DFT results

beta-cristobalite SiO2 (I-42d, tetragonal), F substitutional on O, 1 out of 16 / DFT (PBEsol) / total spin magnetic moment of the cell 0.993 μB / maximum spin magnetic moment on a single atom 0.147 μB
MgO, neutral Mg vacancy, 32-atom simulation cell / DFT (LDA) (remark: doubtful: the moment doesn't fit the electron count, so bands are partly filled on this k-mesh) / total spin magnetic moment of the cell 1.071 μB / maximum spin magnetic moment on a single atom 0.111 μB
2H-CuAlO2 (P6_3/mmc, hexagonal), Hg substitutional on Al, 1 out of 8 / LDA+U (remark: doubtful: the moment doesn't fit the electron count, so bands are partly filled on this k-mesh) / total spin magnetic moment of the cell 0.890 μB / maximum spin magnetic moment on a single atom 0.131 μB
Cu2AgTaSe4 (P-42m, tetragonal), Mo substitutional on Ta, 1 out of 4 / DFT (LDA) / total spin magnetic moment of the cell 1 μB / maximum spin magnetic moment on a single atom 0.653 μB
ordered Sn0.5Si0.5HfO4 (Pmmm, orthorhombic), Bi substitutional on Hf (site 2 of 2), 1 out of 6 / hybrid DFT (HSE06) (remark: doubtful) / total spin magnetic moment of the cell 0.000 μB / maximum spin magnetic moment on a single atom 0.000 μB
cubic Hf3N4 (I-43d, cubic), Si substitutional on N, 1 out of 16 / PW91 (remark: doubtful) / total spin magnetic moment of the cell 0.477 μB / maximum spin magnetic moment on a single atom 0.100 μB
MnS (R-3m, rhombohedral), Se substitutional on S, 1 out of 14 / DFT (LDA) / total spin magnetic moment of the cell 0.000 μB / maximum spin magnetic moment on a single atom 4.372 μB
8H-ZnS, neutral Zn vacancy (site 3 of 4), 48-atom simulation cell / DFT (r2SCAN) (remark: doubtful: the moment doesn't fit the electron count, so bands are partly filled on this k-mesh) / total spin magnetic moment of the cell 1.062 μB / maximum spin magnetic moment on a single atom 0.128 μB
ordered BaZr0.5Ti0.5O3 (P4mm, tetragonal), F substitutional on O (next to 1 Ti), 1 out of 24 / DFT (PBEsol) (remark: doubtful) / total spin magnetic moment of the cell 0.329 μB / maximum spin magnetic moment on a single atom 0.042 μB
Ba2AlTaO6 (P4/mmm, tetragonal), Sn substitutional on Al, 1 out of 4 / DFT (PBEsol) (remark: doubtful) / total spin magnetic moment of the cell 0.109 μB / maximum spin magnetic moment on a single atom 0.021 μB
ZnTlGaO4 (R3m, rhombohedral), Au substitutional on Zn, 1 out of 4 / DFT (PBE) (remark: doubtful) / total spin magnetic moment of the cell 0.408 μB / maximum spin magnetic moment on a single atom 0.183 μB
Au2S (Pn-3m), Bi substituting for S, 1 in 8 / DFT (PBE) (remark: doubtful: the moment doesn't fit the electron count, so bands are partly filled on this k-mesh) / total spin magnetic moment of the cell 0.897 μB / maximum spin magnetic moment on a single atom 0.158 μB